Computed values

compound & symmetry & functional & result \\
\hline
hexagonal holmium nickel phosphide Ho2Ni12P7 & #174 & r2SCAN & reflectance (450 nm) 40 %; reflectance (550 nm) 46 %; reflectance (633 nm) 49 %; reflectance (650 nm) 49 % \\
rhombohedral vanadium iodide VI2 & #166 & r²SCAN+U+rVV10 & magnetic moment 0.00 μB per atom \\
cubic intermetallic Ni3Zn & #221 & r2SCAN & states at the Fermi level per eV per atom of its element (Ni 3d) 0.65; states at the Fermi level per eV per atom of its element (Zn 3d) 0.020 \\
tetragonal ordered BaMg0.25Zn0.75 & #123 & r2SCAN & formation energy -0.11 eV per atom \\
hexagonal Ti15Si9C & #186 & r2SCAN & field gradient Vzz (C) -0.38 ×10²¹ V/m²; field gradient's asymmetry (C) 0.00 \\
TaAlB & Cmcm & r2SCAN & interband ε2 (0.5 eV) 24; interband ε2 (0.75 eV) 20; interband ε2 (1 eV) 15; interband ε2 (1.25 eV) 11; interband ε2 (1.5 eV) 9.6; interband ε2 (2 eV) 11 \\
InOF & P41212 & HSE06 & calculated least direct gap 3.20 eV; calculated band gap with spin-orbit coupling 3.20 eV \\
Pd2IrSe6 & C2/m & r²SCAN+rVV10 & mean Bader charge (Pd) 0.28 e; mean Bader charge (Ir) 0.25 e; mean Bader charge (Se) -0.13 e \\
orthorhombic vanadium molybdenum boride VMoB & #62 & r2SCAN & nearest neighbours (V–B) 2.21 Å; nearest neighbours (Mo–B) 2.34 Å \\
monoclinic C7H10Cl2F6N3O4P3 & #4 & r²SCAN+rVV10 & mean Bader basin volume (F) 14.9 Å³ \\
hexagonal K3Se2S & #189 & r2SCAN & r2SCAN gap without the coupling 1.06 eV \\
monoclinic barium zinc gallium nitride Ba2ZnGaN & #11 & r²SCAN+rVV10 & plasma frequency 1.92 eV; rms Fermi velocity 2.94 ×10⁵ m/s; resistivity times mean free path 51.3 ×10⁻¹⁶ Ω m²; lowest plasma frequency 0.48 eV; highest plasma frequency 3.01 eV; resistivity times mean free path along best axis 28.0 ×10⁻¹⁶ Ω m² \\
orthorhombic holmium scandium sulfide HoScS3 & #62 & r2SCAN & bulk modulus 82 GPa \\
monoclinic sodium neptunium tin iodide NaNpSn2I8 & #10 & r²SCAN+U & electrons per atom (filled shells, Np 6d) 1.8; electrons per atom (filled shells, Np 5f) 4.2; band centre from the valence band top (filled shells, Np 5f) -0.89 eV; electrons per atom (filled shells, Sn 5s) 2.0; band centre from the valence band top (filled shells, Sn 5s) -5.56 eV; electrons per atom (filled shells, Sn 5p) 1.6 \\
rhombohedral potassium platinum arsenide K4PtAs2 & #166 & r²SCAN+rVV10 shifted to the HSE06 gap & refractive index at 589 nm (across c) 1.76; refractive index at 589 nm (along c) 1.08 \\
rhombohedral Ba6Os2ON6 & #148 & r2SCAN & field gradient Vzz (Ba) -8.03 ×10²¹ V/m²; field gradient's asymmetry (Ba) 0.68; quadrupole coupling size (Ba) 45.8 MHz; highest NQR line (Ba) 24.6 MHz; field gradient Vzz (O) 0.34 ×10²¹ V/m²; field gradient's asymmetry (O) 0.25 \\